- HCOOH(a) → HCO(a) + OH(a) on bromine-precovered molybdenum (321) at 6.3 Br nm⁻², 1.11 nm² cell: harmonic transition-state theory on r²SCAN+rVV10//rev-vdW-DF2 (remark: the same calculation in rev-vdW-DF2 missed its lab check on clean surfaces' barriers; any barrier to entering the layer is left out) log10 of the reactive sticking probability at 300 °C, assuming no blocking by the layer 0.0
- the reaction HCHO* → CH2* + O* on Ru(0001) precovered with 9.8 CO per nm², 1.02 nm² cell: harmonic transition-state theory on optB88-vdW//rev-vdW-DF2 (remark: the same calculation in rev-vdW-DF2 missed its lab check on clean surfaces' barriers; any barrier to entering the layer is left out) log10 of the reactive sticking probability at 300 °C, assuming no blocking by the layer -4.2